Computed values

At the r2SCAN meta-GGA level, the (110) surface of MgCd4O5 in I-4 (ending in half a plane of O over Cd and O) shows a tensile surface stress τ averaged over in-plane directions of 0.4 N/m.
At the r2SCAN+U level, a (001)-oriented surface of InCrO<sub>4</sub> in Cmcm, no. 63 (terminated by half a plane of In over O) shows a tensile surface stress τ averaged over in-plane directions of -0.5 N/m.
According to r2SCAN+rVV10, a (101)-oriented surface of Sr<sub>2</sub>Bi in I4/mmm, no. 139 (terminated by half a plane of Sr over Sr and Bi) has a tensile surface stress τ averaged over in-plane directions of 0.4 N/m.
According to r2SCAN meta-GGA, a (101)-oriented surface of bismuth copper oxyselenide (BiCuOSe) in P4/nmm, no. 129 (terminated by Bi over CuO) has a tensile surface stress τ averaged over in-plane directions of 0.4 N/m.
According to r2SCAN meta-GGA, the (0001) surface of SmRu2 in P63/mmc (ending in half a plane of Ru over Sm) has a tensile surface stress τ averaged over in-plane directions of 1.2 N/m.
According to r2SCAN+rVV10, a (100)-oriented surface of C<sub>8</sub>H<sub>14</sub>N<sub>2</sub>O<sub>9</sub>Sr in C2/c, no. 15 (terminated by half a plane of SrO over H) has a tensile surface stress τ averaged over in-plane directions of 0.3 N/m.
At the r2SCAN meta-GGA level, the (210) surface of ScNiP in Pnma (ending in P over Sc) shows a tensile surface stress τ averaged over in-plane directions of 1.3 N/m.
According to r2SCAN+rVV10, the (100) surface of LaSe2 in P4/nmm (ending in LaSe2 over LaSe2) has a tensile surface stress τ averaged over in-plane directions of 0.4 N/m.